Computed values

The band of the antisymmetric C-H stretch of CH2 bonded to C and Mo (one mode per cell) at the reacting site after the step O-MoCl4* + BEt3 → O-MoEtCl3* + BEt2Cl (earlier: MoCl5 binds at O-H and loses Cl as HCl) on α-cristobalite SiO₂(101) surface with 4.9 single silanol groups per nm² (1.6 nm² supercell) was studied in DFT (PBEsol) (remark: not checked against measurements; the product may have lower forms), where its infrared band strength per cell for out-of-plane polarisation equals 0.0 km/mol.